Calculated properties

According to r2SCAN, tetragonal Mg$_3$Pt$_4$Al (P4/mmm, tetragonal) has a density of 12.01 g/cm³, an energy above competing phases of 9 meV/atom, a cohesive energy of 4.90 eV/atom and a states at Fermi level of 0.27 per eV per atom.
According to r2SCAN+rVV10, CaC4N6 (Pnnm) has a density of 1.52 g/cm³ and a cohesive energy of 5.72 eV/atom.
According to PBEsol, monoclinic SbO(PO$_4$) (C2/c, monoclinic) has a density of 4.40 g/cm³ and an energy above competing phases of -82 meV/atom.
At the r2SCAN+rVV10 level, tetragonal SrPtIn$_6$ (P4/mmm, tetragonal) shows a density of 7.92 g/cm³, an energy above competing phases of 6 meV/atom, a cohesive energy of 3.46 eV/atom and a states at Fermi level of 0.31 per eV per atom.
At the r2SCAN+U level, monoclinic SrCa$_3$Ni$_4$(SO$_4$)$_8$ (C2, monoclinic) shows a density of 3.42 g/cm³ and an energy above competing phases of 16 meV/atom.
At the r2SCAN level, orthorhombic ScRuB$_2$ (Pnma, orthorhombic) shows a density of 6.22 g/cm³, an energy above competing phases of 22 meV/atom, a cohesive energy of 6.44 eV/atom and a states at Fermi level of 0.50 per eV per atom.
At the r2SCAN level, orthorhombic ZrIrAs (Pnma, orthorhombic) (without spin polarization) shows a density of 11.93 g/cm³, a cohesive energy of 6.20 eV/atom and a states at Fermi level of 0.132 per eV per atom.
Measurements on CaThNb2O8 (monoclinic, C2/c) find a density of 6.18 g/cm³ (powder). According to r2SCAN, monoclinic CaThNb$_2$O$_8$ (C2, monoclinic) has a density of 6.22 g/cm³, an energy above competing phases of 1 meV/atom and a cohesive energy of 7.03 eV/atom.
At the r2SCAN+rVV10 level, rhombohedral CsYSe$_2$ (R-3m, rhombohedral) shows a density of 4.93 g/cm³, an energy above competing phases of -88 meV/atom and a cohesive energy of 4.68 eV/atom.
At the r2SCAN+rVV10 level, monoclinic BaSbBr (P2$_1$/m, monoclinic) shows a density of 5.55 g/cm³, an energy above competing phases of -33 meV/atom, a cohesive energy of 3.91 eV/atom and a states at Fermi level of 0.01 per eV per atom.
According to r2SCAN0, Ca23CrZr4O32 (P2/m) has a density of 3.60 g/cm³ and an energy above competing phases of 34 meV/atom.
According to r2SCAN+rVV10, monoclinic HgIn$_4$Te$_2$Se (P2/m, monoclinic) has a density of 7.46 g/cm³, an energy above competing phases of 48 meV/atom, a cohesive energy of 2.72 eV/atom and a states at Fermi level of 0.37 per eV per atom.
According to r2SCAN, rhombohedral Nd$_2$Mn$_4$Ir$_{13}$ (R3m, rhombohedral) has a density of 16.50 g/cm³, an energy above competing phases of 96 meV/atom and a states at Fermi level of 0.88 per eV per atom.
At the r2SCAN level, orthorhombic Mn$_4$FeCo$_3$ (Immm, orthorhombic) shows a density of 7.76 g/cm³, an energy above competing phases of 58 meV/atom, a cohesive energy of 4.14 eV/atom and a states at Fermi level of 0.25 per eV per atom.
According to r2SCAN+rVV10, La2Ga2Si (Cmcm) has a density of 6.07 g/cm³, an energy above competing phases of 8 meV/atom, a cohesive energy of 4.68 eV/atom and a states at Fermi level of 0.47 per eV per atom.
According to r2SCAN, hexagonal Zr$_5$ZnSb$_3$ (P6$_3$/mcm, hexagonal) has a density of 7.80 g/cm³, an energy above competing phases of -65 meV/atom, a cohesive energy of 4.99 eV/atom and a states at Fermi level of 0.42 per eV per atom.